DFT results

With GGA-PBEsol, we obtain for Mo-site Ta at an edge dislocation with b ∥ ⟨100⟩ in molybdenum (Mo) (No. 229) (Burgers vector ⟨100⟩, line along ⟨011⟩, glide plane (011), one defect per 8.9 Å of line) a shortest interatomic distance to Ta at the core of 2.79 angstrom, a Löwdin atomic charge of Ta at the dislocation core of 0.10 e, a core-centre distance of the minimum-energy site of 3.1 angstrom and an excess Voronoi volume of its most stable site in the clean dislocation core of 18.1 %.
Calculations on Ir₁ on 3% biaxially strained (tensile) monolayer WSe2 with HSE06//r²SCAN+rVV10 (remark: the same calculation in r2SCAN+rVV10 missed its lab check on barriers) yield a hopping barrier along the easiest diffusion direction of 1.118 eV.
With r²SCAN molecular dynamics, we obtain for a struck O lattice atom in hafnium(IV) oxide (HfO2) (monoclinic baddeleyite structure, axes a < b < c, β = 99°, bonded to 4 Hf, 192-atom cell at 0 K, kicked about 3° off [100], 61° from pointing at a bonded neighbour, on a line that passes 1.1 Å from the O atom 2.8 Å ahead, one trajectory after a recoil of 42.8 eV) a PKA kinetic energy at t = 2.48 fs of 41.35 eV, a PKA kinetic energy at t = 3.97 fs of 39.39 eV, a PKA kinetic energy at t = 5.49 fs of 36.59 eV, a PKA kinetic energy at t = 8.14 fs of 31.05 eV, a PKA kinetic energy at t = 12.19 fs of 26.70 eV and a PKA kinetic energy at t = 18.66 fs of 20.55 eV.
Calculations on the band of the Hf-O stretch of OH bonded to Al and Hf (mixed with the Al-O stretch of OH bonded to Al and Hf; one mode per cell) at the reacting site after the step Hf-O-H* + AlMe3 → Hf-O-AlMe2* + CH4 (earlier: HfCl4 binds at O-H and loses Cl as HCl, then H2O replaces the grafted group's Cl with OH, releasing HCl (three times)) on α-cristobalite SiO2(101) with 4.9 single silanols per nm² (1.6 nm² cell) with GGA-PBEsol (remark: such values missed their lab check in r2SCAN+rVV10; the product may have lower forms) yield a wave number (harmonic) of 508 1/cm.
With r²SCAN+rVV10//rev-vdW-DF2, we obtain for RuCl4 on the (0001) surface of ruthenium precovered with 7.9 NH species per nm² (1.02 nm² cell) (remark: the same calculation in rev-vdW-DF2 missed its lab check on clean surfaces; it may split as it lands; may be bound too weakly, as this method favours another spin) a weakening of adsorption relative to the clean surface (positive if weaker) of 1.32 eV.
Calculations on a Sn-vacancy complex (Vac_C–Sn_C) in diamond (carbon) (in its lowest form at each charge) with HSE yield a lowest eigenvalue of the elastic dipole tensor in charge state -1, with the Fermi level at the VBM (positive for lattice expansion) of 2.0 eV, a middle of the three eigenvalues of the elastic dipole P, charge state q = -1, Fermi level pinned at the VBM, P > 0 for expansion of 42.8 eV and a most positive principal value of the elastic dipole tensor for charge state -1, Fermi level pinned at the VBM (positive for an expansive defect) of 49.6 eV.
Calculations on a C atom (in C5HF6O2; bonded to H and 2 C) of reacted hexafluoroacetylacetone (enol) (split into C5HF6O2 (on Ti) and H (on O)) on bare rutile TiO2(110) (coverage 0.87 per nm²) with HSE06 ΔSCF on r²SCAN+rVV10 geometries (remark: not checked against measurements; other products may be lower) yield a ΔBE(C 1s) vs. C bonded to H and 2 C in Hhfac(g) of -1.31 eV.
With LAK on r²SCAN+rVV10 geometries, we obtain for 2H-WS2 (P63/mmc) with Ti on 4.17% of the W sites (7.7×10²⁰ cm⁻³) (bulk layered crystal, periodic array of neutral dopants, at the undoped r2SCAN+rVV10 lattice, no spin-orbit coupling) (remark: not checked against measurements; its carriers just fill a band of the ordered array, and might be free in a random alloy) an E_V(doped) − E_V(undoped) with the host cores aligned of 0.171 eV, a spectral weight P_Km(k) of the valence band edge state of 89 %, a projection of the VBM state onto Ti of 5.7 %, a ΔE_C on doping (host-core aligned) of 0.061 eV, a CBM spectral weight of 96 % and a Ti character at the bottom of the conduction band of 0.9 %.
With HSE, we obtain for substitutional Ca on the As site in α-diarsenic tritelluride (No. 12) (on the 4i site with 3 Te neighbours at a mean 2.67 Å, with the pure elements as reservoirs) (remark: not checked against measurements) a defect formation energy at mid-gap of -2.97 eV, a lowest-formation-energy charge state at midgap of -1 e, a formation energy E_f of the defect with charge +1 for a Fermi level at the top of the valence band of -2.66 eV and a formation energy E_f of the defect with charge -1 for a Fermi level at the top of the valence band of -2.60 eV.
With r²SCAN, we obtain for a Zn atom (bonded to 4 O; 3.37 Å from the defect) at interstitial H (charge -1; as a hydroxyl; nearest metals Ga at 2.4 Å, Ga at 2.5 Å, In at 2.6 Å, In at 2.9 Å and Ga at 3.3 Å) in amorphous In-Ga-Zn oxide (In:Ga:Zn = 3:2:1) (remark: not checked against measurements; a learned potential made the glass; metals trap two of the electrons, and in HSE06 such forms are almost never as stable as charge +1; without the cell's charged background, about 0.2 eV higher per unit of positive charge; with the core hole its sign may differ) an initial-state chemical shift of the Zn 1s binding energy from its mean in the defect-free film of 0.17 eV and an initial-state zinc 1s core-electron binding energy minus that of the same atom without the defect of 0.15 eV.
Calculations on the F–Ca complex (F_O–Ca_Al) in α-aluminum(III) oxide (charge +2, spin 1, about C1 symmetry, nucleus: Ca with 1 F at 2.10 Å and 5 O at 2.14 to 2.28 Å, part of the defect, 4.06 Å from the atom with the most spin) with HSE yield a Voronoi spin population of the atom of 0.027 electrons, a s contribution to the site's PAW-sphere spin magnetisation of 0.007 electrons, a N_p↑ − N_p↓ in the atom's PAW sphere of 0.011 electrons and a N_d↑ − N_d↓ in the atom's PAW sphere of 0.014 electrons.
Calculations on cyclo[CH2CH2CH2CH2CH]* → cyclo[CH2CH2CH2CHCH]* + H* on Cu(111) with harmonic transition-state theory on r²SCAN+rVV10//rev-vdW-DF2 (remark: the same calculation in rev-vdW-DF2 missed its lab check on barriers) yield a decadic logarithm of the forward rate coefficient in s⁻¹ at 200 °C of 9.4, a decadic logarithm of the forward rate coefficient in s⁻¹ at 300 °C of 10.0, a decadic logarithm of the forward rate coefficient in s⁻¹ at 400 °C of 10.5 and a log10 of the backward rate constant in site⁻¹ s⁻¹ at 300 °C and unit coverages of 6.4.
Calculations on the etch step ClF(g) → Cl (on the site's own Si) + F (on the site's own Si), with the surface's Si-Si (the named bond) and Si-F parted, and Si-F formed (the first reaction of ClF near the Si-Si back bond of (*Si)3SiF) on Si(111), with one F on each top Si atom (1.15 nm² cell) with rev-vdW-DF2//r²SCAN+rVV10 (remark: not checked against measurements) yield an adsorption energy E_ads prior to reaction, with negative values for exothermic adsorption of -0.11 eV and an energy of reaction, separated reactants to product of -3.62 eV.
With GGA-PBEsol, we obtain for in-plane diffusion of the O vacancy within the (100) twin boundary in monoclinic ZrO2 (charge 0) (remark: the same calculation in r2SCAN missed its lab check; a carrier is delocalized, so it depends on the cell's size; not relaxed in its magnetic state) a lowest activation energy for migration along the boundary minus that in the bulk of -0.15 eV and a migration barrier in the easiest direction minus the bulk's, plus the segregation energy of -0.11 eV.
With r²SCAN ΔSCF on r²SCAN+rVV10 geometries, we obtain for a Ta atom (in F4Ta; bonded to 4 F, and to 2 Si of the surface) of reacted TaF5 (split into F4Ta (on Si and Ti) and F (on Ti)) on bare C54-TiSi2(001) (coverage 0.64 per nm²) (remark: not checked against measurements; the thin slab distorts; the surface is metastable, as it has a lower form; other products may be lower; less sure for a transition metal in a compound) an E_B(Ta 4f7/2) + Φ(adsorbate-free surface) − E_B(Ta 4f7/2 of Ta bonded to 5 F in gas-phase TaF5) of -7.68 eV, a tantalum 4f7/2 chemical shift (initial-state part, relative to tantalum bonded to 5 F in TaF5 vapour, after adding the work function of the surface without adsorbates) of -3.31 eV and a final-state (FS) term of the Ta 4f7/2 CLS (ref. Ta bound to 5 F in TaF5 gas, adsorbate-free surface WF added) of -4.37 eV.
With r²SCAN-D4//ωB97X-D3(BJ), we obtain for the protonolysis reaction WCl6(g) + HBr(g) → WBrCl5(g) + HCl(g) (remark: the same calculation in ωB97M-V missed its lab check on activation energies) an enthalpy of activation at 298 K (singlet pathway, from separated reactants) of 114.9 kJ mol⁻¹.
Calculations on the ligand transfer Cl* + Sn(acac)2 → acac* + SnCl(acac), which hands acac to a top Ni atom (originally bonded to 5 Cl) on NiCl2(10-14) slab (1.44 nm² cell) with r²SCAN+rVV10 yield a change in zero-point energy from the separated reactants to the separated products of 0.00 eV.
Calculations on the protonolysis reaction RuHCl(CO)3(g) + H2(g) → RuH2(CO)3(g) + HCl(g) with PW6B95-D3(BJ)//ωB97X-D3(BJ) (remark: the same calculation in ωB97M-V missed its lab check on transition metals' reaction enthalpies) yield a ΔH of reaction at 298 K of 84.2 kJ mol⁻¹.
With HSE, we obtain for Ge on Si's site near the interface of SiO2 on Si0.5Ge0.5(001) strained to Si (5.8 Å into the amorphous SiO2 from interface 1, at a site bonded to 4 O) (remark: one site in one model; shallow levels aren't counted) a stable charge from the valence band maximum to the conduction band minimum of Si0.5Ge0.5 of 0.00 e.
With optB88-vdW//rev-vdW-DF2, we obtain for the reaction RhF6* → RhF5* + F* on Si-terminated MnP-type RhSi(011) (axes b < a < c) precovered with 7.6 Cl per nm² (1.58 nm² cell) (remark: the same calculation in rev-vdW-DF2 missed its lab check on clean surfaces' barriers; the layer rearranges into a higher form than its reference, and a lower one may exist; any barrier to entering the layer is left out) a transition-state energy referenced to the vapour-phase reactant of -4.44 eV.
With HSE, we obtain for interstitial oxygen near the 4H-SiC(11-20)/SiO2 interface (0.0 Å into the amorphous SiO2 from interface 1, bonded to 3 Si at charge +2, bonded to 2 Si at charge -2) (remark: one site in one model; one charge is only metastable; the defect moves or rebonds away from this site; this method missed its lab check; includes rebonding) a vertical charge transition level (charge -1 to 0) above the valence-band maximum of 4H-SiC of 0.21 eV, a relaxation energy after the vertical transition from charge -1 to 0 of 3.32 eV and a configuration-coordinate difference ΔQ between the 0 and -1 charge states of 14.9 amu^½ Å.
With r²SCAN on r²SCAN+rVV10 geometries, we obtain for an I atom (in I3Ti; bonded to Ti, and to Co and Si of the surface) of reacted TiI4 (split into I3Ti (on Co and Si) and I (on Co and Si)) on bare CoSi2(111) slab whose topmost trilayer is Si–Co–Si (coverage 0.91 per nm²) (remark: other products may be lower) a Bader effective charge of iodine in the ground state of -0.32 e, a Q_Bader of I (final state, incl. core-hole charge) of 0.03 e and a change in adsorbate Bader electron population from the ground state to the core-hole state (overestimates electron transfer) of 0.76.
With r²SCAN ΔSCF on r²SCAN+rVV10 geometries, we obtain for a C atom (in C2F3; bonded to 2 F and C, and to Si of the surface) of reacted hexafluorobutadiene (split into C2F3 (on N and Si), C2F2 (on N and Si) and F (on Si)) on clean β-Si3N4(0001) slab (coverage 0.67 per nm²) (remark: its lab check passed, but had no case like this; the surface is metastable, as it has a lower form; other products may be lower; less sure, as electrons probably drifted into a level that the hole pulls down) a BE(C 1s) relative to E_vac of the surface prior to adsorption (single-line experimental calibration) of 294.54 eV.
With HSE, we obtain for V_O + H near the interface of a-SiO2 on a-InGaZnO4 (model 2) (5.7 Å into the amorphous SiO2 from interface 1) (remark: one site in one model; a nearby site is lower; a lower state of another sort isn't counted; not checked against measurements) an E_bind of H (isolated-atom reference, positive = stable against loss of the atom), same charge 0 with and without the atom of 1.10 eV and an energy gain on capture of a free H atom (positive if bound), Fermi level at the a-InGaZnO4 conduction band minimum of 1.68 eV.